{"formula": "a-HfO₂ (6.7 F/nm²)", "case": "intact adsorbed trisilylamine, surface coverage 0.84 nm⁻²", "xc": "r2SCAN on r2SCAN+rVV10 geometries", "remark": "one small patch, and a learned potential made the glass; the surface is metastable, as it has a lower form", "ΔE_vac relative to the adsorbate-free surface [eV]": -0.58}
{"formula": "La₂O₃(0001) (hexagonal, hydroxylated, 10.0 OH/nm²)", "case": "adsorbed product of the step O-H* + AlEt3 → O-AlEt2* + C2H6, surface coverage 0.83 nm⁻²", "xc": "r2SCAN on r2SCAN+rVV10 geometries", "remark": "one of several forms of this termination; the surface is metastable, as it has a lower form; the product may have lower forms", "ΔE_vac relative to the adsorbate-free surface [eV]": 0.52}
{"formula": "pristine AlN (101̄0) facet", "case": "reacted SiH3(NMe2) (split into C2H8NSi (on Al and N) and H (on Al)), surface coverage 1.08 nm⁻²", "xc": "r2SCAN on r2SCAN+rVV10 geometries", "remark": "other products may be lower", "ΔE_vac relative to the adsorbate-free surface [eV]": -0.61}
{"formula": "(111)-oriented bixbyite In₂O₃ with a bare surface", "case": "reacted SiF4 (split into F3Si (on O) and F (on In)), surface coverage 0.56 nm⁻²", "xc": "r2SCAN on r2SCAN+rVV10 geometries", "remark": "other products may be lower", "ΔE_vac relative to the adsorbate-free surface [eV]": 0.29}